Q: What does PBEsol give for the (001) facet of rock-salt VC (Fm-3m) (8.3 Å film) (remark: doubtful: it includes the strain energy of another functional's geometry)?
A: The surface energy γ is 1.50 J m⁻².
In experiments on VC (Fm-3m), the mean surface energy is 1.35 J/m².

Task: estimate the PBEsol result for the (0001) facet of beta-Sn3N4 (P63/m) (5.2 Å film).
Answer: surface energy γ 1.71 J m⁻²

Q: What does SevenNet-0+D3(BJ) (machine-learned potential) give for the (110) surface of LaOF (F-43m) (4.1 Å film)?
A: The surface energy γ is 0.74 J m⁻².

Q: What does SevenNet-0 (machine-learned potential) give for the (001) surface of α-Sr2VO4 (I4/mmm) (19.2 Å film)?
A: The surface energy γ is 0.60 J m⁻².

Task: estimate the PBEsol result for the (110) facet of tetragonal ordered PbS0.8Te0.2 (I4/m) (13.4 Å film).
Answer: surface energy γ 0.35 J m⁻²

Q: What does PBEsol give for the (010) surface of monoclinic CuF2 (P21/c) (4.6 Å film)?
A: The surface energy γ is 0.54 J m⁻².

Task: estimate the EAM (force field) result for the (11-20) facet of rhombohedral Ag2Al5 (R-3m) (7.2 Å film).
Answer: surface energy γ 1.07 J m⁻²

Q: What does PBEsol give for the (110) facet of tetragonal LaC2 (I4/mmm) (5.5 Å film)?
A: The surface energy γ is 0.66 J m⁻².